Simulation summary

LaAuCu2, (11-20)-oriented film, ≈9-Å-thick layer with the outermost Au substituted by Zn, indices in the ordered crystal's lattice basis
functional: r²SCAN
electron work function: 3.67 eV

filled skutterudite EuFe4P12, neutral O interstitial defect, periodic cell with 34 atoms
functional: PBEsol
maximum host-atom displacement: 0.799 angstrom

β-W, (110)-oriented surface, film thickness 11.6 Å
functional: PBEsol
DOS near EF (about ±0.2 eV): 0.828 states/eV per atom

Be2SnPbSb4 in I-4, No. 82
functional: LDA
DOS near EF (about ±0.4 eV): 0.130 states/eV per atom